r²SCAN run on MgO4Y2 (space group Pbam) finished: mass density = 5.13 g/cm^3, energy above the convex hull of competing phases = 140 meV atom⁻¹, energy of cohesion = 6.52 eV/atom
r²SCAN+U run on AsCdCu3MnO6 (space group C2) finished: volume = 12.5 Å^3/atom
PBEsol+DMFT at 600 K with a fixed double counting run on hexagonal iron monostannide, double counting: fixed, bands: pbesol, kelvin: 600 finished: DMFT magnetic-ion character of the band-edge states (lesser of the two edge values, 0 if there is no gap or a broad band defines it) = 0.00 %, site-averaged persistent magnetic moment μ_Fe in DMFT = 1.60 Bohr magnetons
r²SCAN run on LaYMgO4 (space group Pbcm) finished: volume = 13.3 Å^3/atom
r²SCAN run on C3Ta5 (space group R-3m) finished: magnetization M = 0.00 μ_B/atom
HSE06 fit to orders run on FeGaN2 (space group P3m1), transition: Néel finished: Weiss temperature θ from exchange constants fitted to HSE06 spin-configuration energies = -2681 K
r²SCAN run on GdTaN2 (space group P63/mmc) (remark: the magnetic order is undecided) finished: magnetization M = 1.75 μ_B/atom
HSE06+D3 run on AlNiS4Sc (space group P2/c) finished: calculated smallest direct band-gap energy E_g,dir = 2.24 eV, mass density = 3.58 g/cm^3
r²SCAN+rVV10 run on Cu4SnTe4 (space group P-1) finished: formation energy from the elements = -0.10 eV/atom
r²SCAN+rVV10 run on Ce2Co3N2P2 (space group Cmcm) (remark: the magnetic order is undecided) finished: magnetization M = 0.40 μ_B/atom
r²SCAN+rVV10 run on C2N6Sc3Y6 (space group P-31m) finished: volume = 14.8 Å^3/atom
r²SCAN run on MnRu3Si6 (space group P-4c2) finished: shear modulus of elasticity = 116 GPa, Young's modulus E = 289 GPa